r2SCAN shifted to the HSE06 gap run on Ruddlesden–Popper Nd2Ti2O5S2 finished: refractive index at long wavelengths = 2.39, electronic permittivity = 5.69, refractive index at 589 nm = 2.51, birefringence at long wavelengths = 0.013, birefringence at 589 nm = 0.024, onset of direct absorption at 1 per μm = 2.81 eV
r2SCAN+rVV10 shifted to the HSE06 gap run on Rb2LiGdBr6 (rubidium lithium gadolinium bromide) [Fm-3m, no. 225] finished: refractive index at long wavelengths = 1.73, electronic permittivity = 3.01, refractive index at 589 nm = 1.76, Abbe number = 39, onset of direct absorption at 1 per μm = 5.16 eV, calculated onset above band gap = 0.08 eV
r2SCAN shifted to the HSE06 gap run on YWN3 (yttrium tungsten nitride) [Ama2, no. 40] finished: refractive index at long wavelengths = 2.57, electronic permittivity = 6.63, refractive index at 589 nm = 2.74, birefringence at long wavelengths = 0.082, birefringence at 589 nm = 0.096, onset of direct absorption at 1 per μm = 2.81 eV
r2SCAN+rVV10 shifted to the HSE06 gap run on Ag1 B1 Se2 [P21, no. 4] finished: refractive index at long wavelengths = 2.63, electronic permittivity = 6.94, refractive index at 589 nm = 2.94, birefringence at long wavelengths = 0.359, birefringence at 589 nm = 0.544, onset of direct absorption at 1 per μm = 2.18 eV
r2SCAN shifted to the HSE06 gap run on BaSrLa4O8 [Pmc21] finished: refractive index at long wavelengths = 1.99, electronic permittivity = 3.96, refractive index at 589 nm = 2.03, birefringence at long wavelengths = 0.029, birefringence at 589 nm = 0.031, Abbe number = 36
r2SCAN shifted to the HSE06 gap run on TlLa5S8 (thallium lanthanum sulfide) [I-4, no. 82] finished: refractive index at long wavelengths = 2.70, electronic permittivity = 7.29, refractive index at 589 nm = 2.93, birefringence at long wavelengths = 0.010, birefringence at 589 nm = 0.034, onset of direct absorption at 1 per μm = 2.67 eV
r2SCAN shifted to the HSE06 gap run on Ba1 F6 Si1 [Fm-3m, no. 225] finished: refractive index at long wavelengths = 1.32, electronic permittivity = 1.75, refractive index at 589 nm = 1.33, Abbe number = 120, onset of direct absorption at 1 per μm = 9.93 eV, calculated onset above band gap = 0.88 eV
r2SCAN+U+rVV10 shifted to the HSE06 gap run on SrPb2CrCl8 (strontium lead chromium chloride) [P2/m, no. 10] finished: refractive index at long wavelengths = 1.84, electronic permittivity = 3.38, refractive index at 589 nm = 1.88, birefringence at long wavelengths = 0.040, birefringence at 589 nm = 0.041, Abbe number = 30